DFT results

Nb3Al (space group Pm-3n) | RPBE on rescaled r²SCAN geometries | bulk density of states at the Fermi energy 1.91 states/(eV atom)